Formula & Space group & System & Theory & Strain energy [meV per atom] & Uniaxial normal stress (compression negative) [GPa] \\
\hline
K2HgSiTe4 & I-42m, tetragonal & -0.75% strain applied along the [001] axis & DFT (PBEsol) & 0.268 & -0.346 \\